Simulation summary

r²SCAN predicts that a Si–Al defect pair (Si_Hf–Al_Hf) in HfO2 (Pca2_1) (C1 geometry, q = -1) has a mean separation of the defect's silicon atom from 4 neighbouring oxygen atoms of 1.661 Å and a net spin magnetic moment of 0 μB.
PBEsol at r²SCAN's lattice predicts that a Si–F defect pair (Si_Y–F_O) in cubic Y2O3 (C1 geometry, q = +2) has a mean separation of the defect's silicon atom from 4 neighbouring oxygen atoms of 1.699 Å and a mean separation of the defect's fluorine atom from 3 neighbouring yttrium atoms of 2.276 Å.